Within DFT-r2SCAN, orthorhombic scandium titanium nitride Sc3TiN4 (space group Cmmm, No. 65) is found to have a heat of formation of -2.1 eV/atom. Within DFT-r2SCAN, SrGeO3 (space group P-1) is found to have a heat of formation of -2.5 eV/atom. Within DFT-r2SCAN, In3GaO6 (space group R-3) is found to have a heat of formation of -1.9 eV/atom. Within r²SCAN+rVV10, monoclinic Cs-Pt-Bi compound CsPt2Bi2 (space group C2/m, No. 12) is found to have a heat of formation of -0.4 eV/atom. Within r²SCAN+U, monoclinic VB2O4 (space group C2/c, No. 15) is found to have a heat of formation of -2.5 eV/atom. cubic double perovskite Sr2AlTaO6 was studied in r²SCANh, where its heat of formation equals -3.4 eV/atom. monoclinic niobium molybdenum sulfide NbMoS4 (space group Pm, No. 6) was studied in optB86b-vdW, where its heat of formation equals -1.0 eV/atom. monoclinic praseodymium neodymium antimonide PrNdSb4 (space group C2/m, No. 12) was studied in rev-vdW-DF2, where its heat of formation equals -0.8 eV/atom.